Computed values

rev-vdW-DF2//r2SCAN+rVV10 gives the reaction Ga(C2H5)3(g) + H* → Ga(C2H5)2* + C2H6(g) (exchange with a surface group; the molecule's C atom bonds to the surface group's H atom, and the rest of the molecule stays on the surface) at a surface Al atom on H-covered (0001) surface of AlN (H on 3 of every 4 surface atoms, 1.00 nm² slab cell) (remark: not checked against measurements; a higher saddle may lie on the way; a lower path may exist; the saddle covers only a later part of the step) an activation barrier from an intermediate of 2.03 eV and a ΔE‡ measured from the infinitely separated reactants of -0.70 eV.

HSE06 hybrid DFT gives the Ta(Hf)–Zr(Hf) complex in baddeleyite-type hafnium oxide (charge -1, spin 1, about C1 symmetry, nucleus: Ta with 7 O at 2.10 to 2.26 Å, part of the defect and with the most spin) (remark: transition-metal guests' couplings missed their lab check; much of the isotropic part may be the PAW potential's error; the PAW potential made test molecules' isotropic parts too large; the orbital term is left out, and may be large; the isotropic part lacks core polarization; in a test radical the isotropic part was over 25% off the all-electron value) a smallest-magnitude principal value of the ¹⁸¹Ta hyperfine coupling tensor of -384 MHz, an intermediate-magnitude principal value of the ¹⁸¹Ta hyperfine coupling tensor of -419 MHz and a ¹⁸¹Ta hyperfine tensor principal value of largest magnitude of -459 MHz.

r2SCAN+rVV10 predicts that the band of the Al-O stretch of OH bonded to two Al (the higher in wavenumber of 2 such; one mode per cell) at the reacting site after the step O-SiMe3* + TiCl4 → O-TiCl3* + SiMe3Cl (earlier: SiMe3(NMe2) binds at O-H and loses NMe2 as HNMe2) on α-Al2O3(0001) (hydroxylated, bridging OH: 15.3 nm⁻²) (cell covering 1.4 square nanometres) (remark: not checked against measurements; the product may have lower forms; less sure, as it couples to atoms that were held) has a surface-normal component of the infrared intensity per cell of 6.2 km/mol.

HSE06 on r2SCAN geometries predicts that an H atom (neighbours Zn at 1.72 Å (which has 3 O), In at 1.87 Å (3 O); nearest O at 2.65 and 2.77 Å) at an O vacancy with one H 3.3 Å away (charge 0; as H on metal; the missing O was bonded to 1 In and 2 Zn; the metals nearest to the vacant site are In at 2.0 Å, In at 2.0 Å, In at 2.6 Å, In at 2.7 Å and In at 3.8 Å) in indium zinc oxide (amorphous, 2 In per 1 Zn) (remark: not checked against measurements; a learned potential made the glass; it may ionize in a larger cell; this form is never the stable one in HSE06) has a ¹H isotropic hyperfine coupling constant of 112 MHz, a principal hyperfine parameter Aii of ¹H (smallest in magnitude) of 110 MHz, a ¹H hyperfine coupling tensor principal component (intermediate in magnitude) of 111 MHz and a principal ¹H hyperfine coupling constant of greatest magnitude of 116 MHz.